Compound; Symmetry; Case; Theory; Computed band-gap energy [eV]; measured
InZnEu; Imm2, #44; -; hybrid DFT (HSE06); 0.00; -
rutile MgF2(100) surface; -; 13.9 Å film; hybrid DFT (HSE06); 8.78; bulk MgF2 (P42/mnm): band gap = 12.0 eV
Cu2NiCo4Ru; Immm, #71; -; DFT (PBEsol); 0.00; -
GaNiMgSr(11-20) surface; R3m, #160; 4.2 Å film; DFT (PBEsol); 0.00; -